Mo(110), with half a layer of O in threefold hollows (2×1), surface Mo atom (bonded to O and 10 Mo, and to Zn of the adsorbate; 1.2 Å below the adsorbate-free surface's top heavy atom) beside intact adsorbed ZnEt2, coverage 0.89 per nm²; r2SCAN ΔSCF on r2SCAN+rVV10 geometries (remark: its lab check passed, but had no case like this; at best metastable, as a reacted form is lower); core-level Mo 3d5/2 binding energy (from the Fermi level, calibrated to one measured line) 227.94 eV; core-level Mo 3d5/2 binding-energy shift (relative to the substrate's own line) 0.05 eV; initial-state part of the Mo 3d5/2 shift (relative to the substrate's own line) 0.13 eV; final-state (screening) part of the Mo 3d5/2 shift (relative to the substrate's own line) -0.08 eV